First-principles data

Task: estimate the WC result for a (110) slab of copper (Cu) (thickness t = 8.7 Å).
Answer: density of states within about 0.2 eV of the Fermi level 0.281 states/eV per atom

Q: What does DFT-PBEsol give for a (001) slab of tetragonal ZrNi₄As₂ (P4₂/mnm) (thickness t = 5.6 Å)?
A: The density of states within about 0.2 eV of the Fermi level is 0.871 states/eV per atom.

Task: estimate the DFT-PBEsol result for a (100) slab of monoclinic FeMoSi₂ (P2₁) (thickness t = 9.3 Å).
Answer: density of states within about 0.2 eV of the Fermi level 0.846 states/eV per atom, spin polarisation near the Fermi level 0.22 % and largest spin moment on one atom 1.525 μB

Task: estimate the DFT-PBE result for a (0001) slab of χ-WCo₃ (thickness t = 6.1 Å).
Answer: density of states within about 0.2 eV of the Fermi level 0.981 states/eV per atom, spin polarisation near the Fermi level -53.82 % and largest spin moment on one atom 0.806 μB

Task: estimate the DFT-PBE result for a (100) slab of orthorhombic palladium monogermanide (thickness t = 5.9 Å).
Answer: density of states within about 0.2 eV of the Fermi level 0.631 states/eV per atom

Q: What does DFT-PBEsol give for a (001) surface slab of yttrium monosulfide (YS) (thickness of about 11 Å, with substitution of the outermost Y by Gd)?
A: The density of states within about 0.2 eV of the Fermi level is 0.915 states/eV per atom, the spin polarisation near the Fermi level is -48.33 % and the largest spin moment on one atom is 6.699 μB.

Q: What does PBE+D3(BJ) give for La2TeI2 (R-3m)?
A: The density of states within about 0.2 eV of the Fermi level is 0.496 states/eV per atom.

Q: What does PW91 give for a (0001) slab of hexagonal Pt₂Sn₃ (P6₃/mmc) (thickness t = 19.5 Å)?
A: The density of states within about 0.2 eV of the Fermi level is 0.397 states/eV per atom.